Simulation summary

Compound, Symmetry, System, Functional, E_surf [J m-2]
iron monoaluminide (FeAl), "Imma, No. 74", "(010) surface plane, 8.0 Å slab", PET-OMat-S (machine-learned potential), 2.00